Computed values

Task: estimate the r2SCAN+rVV10 result for a (1 0 -1)-oriented monoclinic Nb$_{2}$S$_{3}$ surface (P2$_{1}$/m).
Answer: work function 4.88 eV